Task: estimate the r2SCAN meta-GGA result for Sc₂WIr₅B₂ [P4/mbm].
Answer: minimum iridium–boron bond distance d_min 2.25 Å, minimum scandium–boron bond distance d_min 2.66 Å and minimum tungsten–iridium bond distance d_min 2.67 Å

Q: What does r2SCAN meta-GGA give for Li₄SnSe₄ [Pnma]?
A: The minimum tin–selenium bond distance d_min is 2.52 Å and the minimum lithium–selenium bond distance d_min is 2.54 Å.

Q: What does r²SCAN+U give for KNpF6 [P-31c]?
A: The minimum neptunium–fluorine bond distance d_min is 2.07 Å and the minimum potassium–fluorine bond distance d_min is 2.64 Å.

Task: estimate the r2SCAN meta-GGA result for MoCr5 [Cmmm].
Answer: shortest Cr–Cr bond length 2.54 Å and minimum molybdenum–chromium bond distance d_min 2.59 Å

Q: What does r2SCAN meta-GGA give for RbLiHgF4 [P21/m]?
A: The minimum lithium–fluorine bond distance d_min is 1.81 Å, the minimum mercury–fluorine bond distance d_min is 2.23 Å and the minimum rubidium–fluorine bond distance d_min is 2.65 Å.

Q: What does r2SCAN meta-GGA give for Ca2Pd6Zn9 [P6/mmm]?
A: The minimum palladium–zinc bond distance d_min is 2.53 Å and the minimum calcium–palladium bond distance d_min is 3.10 Å.

Task: estimate the r2SCAN meta-GGA result for PuPd5 [Cmmm].
Answer: shortest Pd–Pd bond length 2.81 Å and minimum plutonium–palladium bond distance d_min 2.86 Å

Q: What does r2SCAN meta-GGA give for Ta₅WMo₆ [Immm]?
A: The minimum tungsten–molybdenum bond distance d_min is 2.75 Å and the minimum tantalum–molybdenum bond distance d_min is 2.76 Å.